Calculations on the (100) face of tetragonal MnPt₇Si₂ [I4/mmm] (3.9 Å film) with DFT (r2SCAN) (remark: not the ground state) yield an avg. NN distance r_NN of 2.439 angstrom, a distance between the top and bottom atomic planes of the slab of 2.210 angstrom and a min. internuclear distance of 2.390 angstrom. Calculations on the (001) face of tetragonal AuAl₈ [I4/mmm] (4.0 Å film) with hybrid DFT (HSE06) (remark: doubtful: it includes the strain energy of another functional's geometry) yield a specific surface energy of 0.94 J m⁻². With DFT (LDA), we obtain for the (110) surface of Ba2Zn [I4/mmm] (14.3 Å film) a work function of 1.17 eV. With DFT (r2SCAN), we obtain for Sc2InN [R-3m] a lattice constant a of 3.275 angstrom and a unit-cell parameter c of 22.22 angstrom. With SOGGA, we obtain for orthorhombic Sr₃Pd₆Sn₃AsP₂ [Fmm2] (remark: doubtful: it includes the strain energy of another functional's geometry) a formation energy of -0.78 eV per atom. With hybrid DFT (HSE06), we obtain for tetragonal Ti₂RhSi₂ [P4/mbm] a calculated band gap of 0.00 eV. Calculations on Ge substituting for Al in AlVO4 [P2/c] (1 in 4) with hybrid DFT (HSE06) yield a lattice constant a of 4.360 angstrom, a unit-cell parameter b of 5.388 angstrom, a unit-cell parameter c of 4.674 angstrom, a ⟨d_NN⟩ (dopant site, 6-fold coordination) of 1.905 angstrom and an atomic volume change ΔΩ/Ω_0 of 1.500 %. With MACE-MPA-0 (machine-learned potential), we obtain for a neutral S-on-Pt antisite (site 3 of 5) in trigonal ordered PtSSe₀.₆Te₀.₄ [P3m1] (45-atom cell, from the pure elements) (remark: doubtful: it includes the strain energy of another functional's geometry) an E_form of 2.20 eV. Calculations on a Se-on-I substitution in orthorhombic Li₃ClI₂ [Imm2] (1 in 10) with r2SCAN+D3(BJ)-ATM (remark: doubtful: it includes the strain energy of another functional's geometry) yield an energy of substitution of 2.24 eV. Calculations on the (10-11) surface of Cu7Al6 [R-3m] (12.4 Å film) with DFT (r2SCAN) yield an avg. NN distance r_NN of 2.478 angstrom, a distance between the top and bottom atomic planes of the slab of 11.67 angstrom and a min. internuclear distance of 2.363 angstrom. Calculations on the (100) face of tetragonal TlInF₃ [I4/mmm] (6.5 Å film) with hybrid DFT (HSE06) yield an avg. NN distance r_NN of 2.227 angstrom, a distance between the top and bottom atomic planes of the slab of 4.582 angstrom and a min. internuclear distance of 2.000 angstrom. Calculations on a neutral Rh interstitial in rhombohedral LaRh₂CoGa₄ [R3̄m] (32-atom cell, from the pure elements) with N12 (remark: doubtful: it includes the strain energy of another functional's geometry) yield an E_form of 0.29 eV. Calculations on Sr2Ca2MgCdP4 [Cm] with DFT (r2SCAN) yield an isotropic aggregate V_S of 3.116 km s⁻¹ and a θ_D from the mean sound velocity of 351.1 K. Calculations on a neutral Mg vacancy in MgZn2S3 [I-4m2] (30-atom cell) with AK13 yield a net magnetic moment of the simulation cell (spin only) of 2 μB and a largest atomic spin magnetic moment of 0.252 μB. Calculations on the (112̄0) face of hexagonal CsZnAs [P6̄m2] (10.6 Å film) with DFT (r2SCAN) yield an electron affinity of 2.02 eV. With r2SCAN+rVV10, we obtain for the (001) face of cubic NaCrF₆ [Fm3̄m] (4.1 Å film) a net magnetization of 0.12 μB per atom. With hybrid DFT (HSE06), we obtain for the (010) face of monoclinic InGaNAs [Cm] (5.5 Å film) a calculated direct band gap of 1.048 eV. Calculations on monoclinic Sn₄PtS₈Se₂ [Cm] with HISS yield a calculated band gap of 2.21 eV. With BEEF-vdW, we obtain for the (10-10) surface of ZrNi2Si [P63/mmc] (3.4 Å film) (remark: doubtful: it includes the strain energy of another functional's geometry) a specific surface energy of 2.46 J m⁻². With DFT (r2SCAN), we obtain for orthorhombic Cu₃VSe₂S₂ [Cmm2] a volume per atom of 20.6 Å3/atom. With hybrid DFT (HSE06), we obtain for the (110) face of tetragonal GeP [I4mm] (5.0 Å film) (remark: doubtful) an average DOS within approximately ±0.2 eV of the Fermi level of 0.345 states/eV per atom. With PBE0, we obtain for a Mo-on-Al substitution (next to 3 C) in rhombohedral Al₆C₃N₂ [R3̄m] (1 in 18) a calculated energy gap between occupied and unoccupied states of 0.000 eV and a largest atomic spin magnetic moment of 1.331 μB. With vdW-DF, we obtain for a neutral Co vacancy defect in orthorhombic TaCoSi [Pnma] (24-atom cell, from the pure elements) (remark: doubtful: it includes the strain energy of another functional's geometry) an E_form of 1.75 eV. With DFT (r2SCAN), we obtain for rhombohedral Mo₃PtSe₄Te₄ [R3m] a calculated band gap of 0.00 eV. Calculations on the (0001) surface of VSn2 [P6222] (4.9 Å film) with PBEsol+DMFT yield a largest long-lived d-shell local moment in the paramagnetic state of 3.181 μB and a largest equal-time local magnetic moment of any d shell of 3.424 μB. With HSE12s, we obtain for a (100) slab of Ba₂MgAsSb (about 10 Å thick (on the ordered crystal's own axes), with Sr for the outermost Ba) a calculated direct band gap of 1.210 eV. Calculations on a Pd-on-Mo substitution in alpha-MoB₂ (4.17% Pd) with HSE12 yield an average DOS within approximately ±0.4 eV of the Fermi level of 0.272 states/eV per atom. With MACE-MPA-0 (machine-learned potential), we obtain for the (110) face of cubic NbNiSn [F4̄3m] (12.6 Å film) a specific surface energy of 1.66 J m⁻². With PBEsol+U, we obtain for a neutral O vacancy defect (next to 4 Mg and 2 Mn) in tetragonal Mg₆CrMnO₈ [P4/mmm] (32-atom cell) an average DOS within approximately ±0.4 eV of the Fermi level of 0.099 states/eV per atom, a spin polarization P close to the Fermi level of -18.00 %, a net magnetic moment of the simulation cell (spin only) of 17.55 μB and a largest atomic spin magnetic moment of 4.499 μB. With hybrid DFT (HSE06), we obtain for monoclinic TiNb₃Co₄Si₄ [Pm] a volume per atom of 14.7 Å3/atom. Calculations on Au substituting for Ni in IrNi [R-3m] (1 in 16) with mBEEF (remark: doubtful: it includes the strain energy of another functional's geometry) yield an energy of substitution of 1.05 eV. Calculations on the (110) face of tetragonal HfNbTi₃C₅ [I4mm] (6.6 Å film) with DFT-PBEsol yield a work function of 4.04 eV.